tetragonal CuCaO2 (P4/mmm), rhodium substitutional on copper, on 1 of 8 sublattice sites by r2SCAN+D3(BJ) -> electronic DOS in a window of about ±0.4 eV centered on the Fermi energy 0.145 states/eV per atom, spin polarisation of the electronic states near the Fermi level -58.37 %, net spin magnetic moment per cell 2.036 Bohr magnetons, maximum atom-resolved spin moment 0.707 Bohr magnetons
tetragonal Pt2PuSi2 (P4/nmm) by AM05 (remark: not the ground state) -> electronic DOS in a window of about ±0.4 eV centered on the Fermi energy 1.803 states/eV per atom, spin polarisation of the electronic states near the Fermi level 72.21 %, maximum atom-resolved spin moment 5.034 Bohr magnetons
GeS (Cmcm) by vdW-DF3-opt2 -> electronic DOS in a window of about ±0.4 eV centered on the Fermi energy 0.084 states/eV per atom
Mg3ScZr2 (C2/m), neutral Sc-on-Zr antisite (next to 5 Mg, 1 Sc and 6 Zr), 36-atom cell by GGA-PBEsol -> electronic DOS in a window of about ±0.4 eV centered on the Fermi energy 0.926 states/eV per atom
TaNbPdS6 (Cm) by optB88-vdW -> electronic DOS in a window of about ±0.4 eV centered on the Fermi energy 0.155 states/eV per atom
tetragonal Mo5Ti4 (I4/mmm) by GGA-PBEsol -> electronic DOS in a window of about ±0.4 eV centered on the Fermi energy 1.123 states/eV per atom
tetragonal Ru2TaTi3 (P4/mmm), molybdenum substitutional on tantalum, on 1 of 4 sublattice sites by HISS -> electronic DOS in a window of about ±0.4 eV centered on the Fermi energy 0.452 states/eV per atom
tetragonal Ga2NiRh3 (P4/mmm) by rev-vdW-DF2 -> electronic DOS in a window of about ±0.4 eV centered on the Fermi energy 0.814 states/eV per atom, spin polarisation of the electronic states near the Fermi level -37.94 %, maximum atom-resolved spin moment 0.793 Bohr magnetons
rhombohedral CrHf4N5 (R-3m), neutral nitrogen monovacancy (site 1 of 3), calculated in a cell of 40 atoms by r²SCAN -> electronic DOS in a window of about ±0.4 eV centered on the Fermi energy 0.278 states/eV per atom, spin polarisation of the electronic states near the Fermi level -14.32 %, net spin magnetic moment per cell 8.827 Bohr magnetons, maximum atom-resolved spin moment 2.266 Bohr magnetons
tetragonal Ni6FeGe (P4/mmm), neutral nickel on the germanium site, calculated in a cell of 32 atoms by vdW-DF2 -> electronic DOS in a window of about ±0.4 eV centered on the Fermi energy 1.018 states/eV per atom, spin polarisation of the electronic states near the Fermi level -34.80 %, net spin magnetic moment per cell 20.19 Bohr magnetons, maximum atom-resolved spin moment 2.708 Bohr magnetons
rhombohedral Hf4C3S (R-3m) by HSE12s -> electronic DOS in a window of about ±0.4 eV centered on the Fermi energy 0.283 states/eV per atom
Zr4FeCo (I422), neutral Zr vacancy, 24-atom cell by BEEF-vdW -> electronic DOS in a window of about ±0.4 eV centered on the Fermi energy 1.134 states/eV per atom
tetragonal Bi2In12AgCu (I4/mmm) by HSE -> electronic DOS in a window of about ±0.4 eV centered on the Fermi energy 0.376 states/eV per atom
orthorhombic BiGaSr (Pnma) by HSE -> electronic DOS in a window of about ±0.4 eV centered on the Fermi energy 0.137 states/eV per atom
orthorhombic PbIr2Y5 (Fmmm) by r²SCAN -> electronic DOS in a window of about ±0.4 eV centered on the Fermi energy 0.884 states/eV per atom
monoclinic SnIn2CaTe4 (P2/m) by HSE -> electronic DOS in a window of about ±0.4 eV centered on the Fermi energy 0.389 states/eV per atom
trigonal Al3PdSc3Si2 (P31m) by r2SCAN+rVV10 -> electronic DOS in a window of about ±0.4 eV centered on the Fermi energy 0.398 states/eV per atom
rhombohedral Pt3Se4 (R-3m), phosphorus substitutional on selenium (site 2 of 2), on 1 of 16 sublattice sites by r2SCAN+rVV10 -> electronic DOS in a window of about ±0.4 eV centered on the Fermi energy 0.295 states/eV per atom
monoclinic Al2InNAs2 (Cm) by r2SCAN+rVV10 -> electronic DOS in a window of about ±0.4 eV centered on the Fermi energy 0.054 states/eV per atom
trigonal molybdenum mononitride (P3m1), lanthanum substitutional on molybdenum, on 1 of 18 sublattice sites by r2SCAN+SOC -> electronic DOS in a window of about ±0.4 eV centered on the Fermi energy 0.478 states/eV per atom
monoclinic Ge3SiC4 (Pm), neutral carbon monovacancy (site 1 of 4), calculated in a cell of 32 atoms by GGA-PBEsol -> electronic DOS in a window of about ±0.4 eV centered on the Fermi energy 0.267 states/eV per atom
β-tungsten diphosphide, carbon substitutional on phosphorus (5-fold site), 6.25% C doping by MVS -> electronic DOS in a window of about ±0.4 eV centered on the Fermi energy 0.189 states/eV per atom
tetragonal Cu2ScMg (P4/mmm) by r²SCAN -> electronic DOS in a window of about ±0.4 eV centered on the Fermi energy 0.493 states/eV per atom
rhombohedral Cu5Rh (R32), neutral rhodium monovacancy, calculated in a cell of 24 atoms by HSE -> electronic DOS in a window of about ±0.4 eV centered on the Fermi energy 0.287 states/eV per atom
monoclinic TiZr5HfN7 (Cm), phosphorus substitutional on nitrogen (site 2 of 7), on 1 of 21 sublattice sites by HSE -> electronic DOS in a window of about ±0.4 eV centered on the Fermi energy 0.294 states/eV per atom
cubic MnTlCs2Cl6 (Fm-3m), neutral manganese monovacancy, calculated in a cell of 40 atoms by r²SCAN -> electronic DOS in a window of about ±0.4 eV centered on the Fermi energy 0.028 states/eV per atom, spin polarisation of the electronic states near the Fermi level 57.68 %, net spin magnetic moment per cell 15 Bohr magnetons, maximum atom-resolved spin moment 4.410 Bohr magnetons
Nb5WCN5 (Cm), neutral Nb vacancy (site 1 of 5), 36-atom cell by GGA-PBEsol -> electronic DOS in a window of about ±0.4 eV centered on the Fermi energy 0.260 states/eV per atom
rhombohedral Mo2Ta3 (R-3m) by HSE -> electronic DOS in a window of about ±0.4 eV centered on the Fermi energy 0.628 states/eV per atom
tetragonal NbTiPb2O6 (P4/mmm), antimony substitutional on lead, on 1 of 8 sublattice sites by LDA -> electronic DOS in a window of about ±0.4 eV centered on the Fermi energy 0.324 states/eV per atom
orthorhombic Al3Pt2Ir (Fmmm) by HSE -> electronic DOS in a window of about ±0.4 eV centered on the Fermi energy 0.168 states/eV per atom
tetragonal Al3NiPtRu (P4mm), neutral nickel monovacancy, calculated in a cell of 24 atoms by HSE -> electronic DOS in a window of about ±0.4 eV centered on the Fermi energy 0.232 states/eV per atom
hexagonal AlTa4B10 (P6/mmm), niobium substitutional on tantalum (site 1 of 2), 8.33% Nb doping by v2-sregTM -> electronic DOS in a window of about ±0.4 eV centered on the Fermi energy 0.254 states/eV per atom